a-Si2N2O with NH2, OH and NH surface densities of 1.7, 3.4 and 3.4 nm⁻², reaction N-H* + Hf(NMe2)4 → N-Hf(NMe2)3* + HNMe2 (Hf(NMe2)4 = tetrakis(dimethylamido)hafnium), surface cell area 1.18 nm²
functional: r2SCAN+rVV10
remark: its edge-sharing tetrahedra may be unusually reactive; one patch of a glass that a learned potential made; the slab has a lower form
d_Hf-N (new bond, product state): 2.16 angstrom

β-Si3N4(0001) with mixed NH2 (6.0 per nm²) and NH (6.0 per nm²) termination, reaction N-Hf(NEtMe)3* + NH3 → N-Hf(NH2)(NEtMe)2* + HNEtMe (co-reactant's ligand exchange; following N-H* + Hf(NEtMe)4 → N-Hf(NEtMe)3* + HNEtMe; the grafted Hf is bonded to one NH and one NH2 of the surface), 1.50 nm² supercell
functional: r2SCAN+rVV10
r(Hf-N), bond formed, in the product geometry: 2.02 angstrom

AlN(0001) fully covered by NH2 and NH3 in a 3:1 ratio, one per top Al site, reaction N-H* + HfCpCl3 → N-HfCl3* + CpH (HfCpCl3 = trichloro(cyclopentadienyl)hafnium), surface cell area 1.00 nm²
functional: r2SCAN+rVV10
remark: the polar slab has an unscreened field
d_Hf-N (new bond, product state): 2.28 angstrom

NH2/H-terminated Si(100)-(2×1), one of each per dimer, with all NH2 groups on the same side of the dimer row, reaction N-H* + Hf(NEtMe)4 → N-Hf(NEtMe)3* + HNEtMe (first ligand exchange), 1.18 nm² supercell
functional: r2SCAN+rVV10
r(Hf-N), bond formed, in the product geometry: 2.07 angstrom

amorphous HfO2 with 6.7 OH/nm², reaction OH* + triazole → C2H2N3* + H2O (triazole = 1,2,4-triazole), surface cell area 1.19 nm²
functional: r2SCAN+rVV10
remark: one patch of a glass that a learned potential made
d_Hf-N (new bond, product state): 2.24 angstrom

θ-TaN(0001), with a full layer of NH in the places of the next N, reaction N-H* + HfCl4 → N-HfCl3* + HCl, surface cell area 0.89 nm²
functional: r2SCAN+rVV10
remark: its electronic state is in doubt
d_Hf-N (new bond, product state): 2.09 angstrom